Computed values

We ran SevenNet-l3i5 (machine-learned potential) on DyLuPt2Bi2 (space group P-4m2, no. 115) (1 + 1 superlattice) and found that its energy of formation is -1.02 eV per atom.

When AuSb4 (space group Ccce, no. 68) is calculated with PBE, the density is 8.236 g/cm³, the mean distance to the nearest neighbour is 2.845 Å, the lattice constant a is 6.435 Å, the lattice constant b is 12.94 Å, the lattice constant c is 6.624 Å and the mean distance from Sb to its 4 nearest neighbours is 3.036 Å.